First-principles data

crystal & symmetry & system & expt. & theory & result \\
\hline
Na2CO3 & P63/mmc & +1.5% biaxial strain in the (0001) plane & unstrained Na2CO3 (C2/m): density = 2.53 g/cm³ (specific gravity); unstrained Na2CO3 (α, Na2SO4(I) type, P63/mmc): a = 5.22, c = 6.75 Å (high-temperature hexagonal phase) & GGA-PBE & cell length a 5.352 Å; unit-cell edge length c 6.248 Å; ρ 2.271 g/cc; mean distance to the closest neighbouring atom 1.710 Å; distance from carbon to the closest atom in its first coordination shell 1.299 Å; longest C–X distance (X = first-shell neighbor) 1.299 Å \\
orthorhombic Ta$_2$HfMg & Pmm2 & pressurized to 8 GPa & - & GGA-PBEsol & cell length a 2.922 Å; length of lattice vector b 4.873 Å; unit-cell edge length c 5.074 Å; ρ 12.98 g/cc; mean distance to the closest neighbouring atom 2.915 Å; average Ta-site bond length (12 nearest neighbors) 2.945 Å \\
delta2-molybdenum mononitride & - & [0001] axis strained uniaxially by +0.75% & unstrained MoN (hexagonal): density = 9.18 g/cm³ (theoretical density) & GGA-PBEsol & cell length a 2.821 Å; unit-cell edge length c 5.683 Å; ρ 9.327 g/cc; mean distance to the closest neighbouring atom 2.161 Å; distance from nitrogen to the closest atom in its first coordination shell 2.161 Å; longest N–X distance (X = first-shell neighbor) 2.161 Å \\
rhombohedral Ni$_3$Ru$_2$Ta$_2$Si$_8$ & R3m & +1.5% (0001) biaxial strain & - & GGA-PBEsol & cell length a 3.935 Å; unit-cell edge length c 49.62 Å; ρ 7.224 g/cc; mean distance to the closest neighbouring atom 2.398 Å; distance from silicon to the closest atom in its first coordination shell 2.329 Å; longest Si–X distance (X = first-shell neighbor) 2.941 Å \\